Simulation summary

adsorbate-free Cu(111) surface, ordered monolayer of the thiol C6HF5S (R-SH → RS* + ½ H2, R = pentafluorophenyl), coverage 3.64 molecules nm⁻², 2 per surface cell; BEEF-vdW on rev-vdW-DF2 geometries (remark: not checked against measurements); work function of the uncoated surface 5.00 eV
adsorbate-free Mo(110) surface, ordered monolayer of the thiol C8H18S (R-SH → RS* + ½ H2, R = octyl), coverage 3.58 molecules nm⁻², 1 per surface cell; optB88-vdW on rev-vdW-DF2 geometries (remark: not checked against measurements; noisy by about 0.05 eV); work function of the uncoated surface 4.84 eV
bare W(110), ordered monolayer of the phosphonic acid C2H7O3P (R-PO(OH)2 → RPO3H* + ½ H2, R = ethyl), 4.04 molecules per nm², 2 per cell; optB88-vdW on rev-vdW-DF2 geometries (remark: not checked against measurements; noisy by about 0.05 eV); work function of the uncoated surface 5.07 eV